r²SCAN with spin–orbit coupling gives rhombohedral Ba2NBr (R-3m, No. 166) a valence-band spin splitting of 0.00 meV, a VB spin-splitting coefficient α of 0.00 eV Å, a spin-orbit-induced spin splitting in the conduction band of 0.00 meV and a spin-splitting coefficient α for conduction electrons of 0.00 eV Å.
r²SCAN with spin–orbit coupling predicts that trigonal Cs3PbGe2Br9 (P-3m1, No. 164) has a valence-band spin splitting of 0.00 meV, a VB spin-splitting coefficient α of 0.00 eV Å, a conduction-band split-off energy of 0.76 eV, a spin-orbit-induced spin splitting in the conduction band of 0.00 meV and a spin-splitting coefficient α for conduction electrons of 0.00 eV Å.
r²SCAN with spin–orbit coupling predicts that KAgCdSe2 (Cmme) has a valence-band spin splitting of 0.00 meV, a VB spin-splitting coefficient α of 0.00 eV Å, a spin-orbit-induced spin splitting in the conduction band of 0.00 meV and a spin-splitting coefficient α for conduction electrons of 0.00 eV Å.
r²SCAN with spin–orbit coupling predicts that C12H12CdO6 (C2221) has a valence-band spin splitting of 0.00 meV and a spin-orbit-induced spin splitting in the conduction band of 0.00 meV.
r²SCAN with spin–orbit coupling gives orthorhombic InSbSe3 (Pnma, No. 62) a valence-band spin splitting of 0.00 meV, a VB spin-splitting coefficient α of 0.00 eV Å, a spin-orbit-induced spin splitting in the conduction band of 0.00 meV and a spin-splitting coefficient α for conduction electrons of 0.00 eV Å.
r²SCAN with spin–orbit coupling predicts that Hf2Ni2InBi (I-42d) has a valence-band spin splitting of 0.00 meV, a spin-orbit-induced spin splitting in the conduction band of 4 meV and a spin-splitting coefficient α for conduction electrons of 0.20 eV Å.
r²SCAN with spin–orbit coupling predicts that cotunnite-type magnesium hydride has a valence-band spin splitting of 0.00 meV, a VB spin-splitting coefficient α of 0.00 eV Å, a spin-orbit-induced spin splitting in the conduction band of 0.00 meV and a spin-splitting coefficient α for conduction electrons of 0.00 eV Å.
r²SCAN with spin–orbit coupling predicts that tetragonal TlAcOBr2 (P4/nmm, No. 129) has a valence-band spin splitting of 0.00 meV, a VB spin-splitting coefficient α of 0.00 eV Å, a spin-orbit-induced spin splitting in the conduction band of 0.00 meV and a spin-splitting coefficient α for conduction electrons of 0.00 eV Å.
r²SCAN with spin–orbit coupling gives monoclinic Mg4NF5 (C2/m, No. 12) a valence-band spin splitting of 0.00 meV, a VB spin-splitting coefficient α of 0.00 eV Å, a spin-orbit-induced spin splitting in the conduction band of 0.00 meV and a spin-splitting coefficient α for conduction electrons of 0.00 eV Å.
r²SCAN with spin–orbit coupling predicts that orthorhombic Rb3AlAs2 (Ibam, No. 72) has a valence-band spin splitting of 0.00 meV, a VB spin-splitting coefficient α of 0.00 eV Å, a spin-orbit-induced spin splitting in the conduction band of 0.00 meV and a spin-splitting coefficient α for conduction electrons of 0.00 eV Å.
r²SCAN with spin–orbit coupling predicts that α-tellurium dioxide has a valence-band spin splitting of 1 meV and a spin-orbit-induced spin splitting in the conduction band of 53 meV.
r²SCAN with spin–orbit coupling gives triclinic C14H8N6S2 (P-1, No. 2) a valence-band spin splitting of 0.00 meV, a VB spin-splitting coefficient α of 0.00 eV Å, a spin-orbit-induced spin splitting in the conduction band of 0.00 meV and a spin-splitting coefficient α for conduction electrons of 0.00 eV Å.
r²SCAN with spin–orbit coupling predicts that C16H9MnO6 (P-1) has a valence-band spin splitting of 0.00 meV, a VB spin-splitting coefficient α of 0.00 eV Å, a spin-orbit-induced spin splitting in the conduction band of 0.00 meV and a spin-splitting coefficient α for conduction electrons of 0.00 eV Å.
r²SCAN with spin–orbit coupling gives AgV2O6H (C2/c) a valence-band spin splitting of 0.00 meV, a VB spin-splitting coefficient α of 0.00 eV Å, a spin-orbit-induced spin splitting in the conduction band of 0.00 meV and a spin-splitting coefficient α for conduction electrons of 0.00 eV Å.
r²SCAN with spin–orbit coupling gives CsLiMoO4 (P63) a valence-band spin splitting of 12 meV and a spin-orbit-induced spin splitting in the conduction band of 0.00 meV.
r²SCAN with spin–orbit coupling gives tetragonal Na7O2Br3 (I4/mmm, No. 139) a valence-band spin splitting of 0.00 meV, a VB spin-splitting coefficient α of 0.00 eV Å, a spin-orbit-induced spin splitting in the conduction band of 0.00 meV and a spin-splitting coefficient α for conduction electrons of 0.00 eV Å.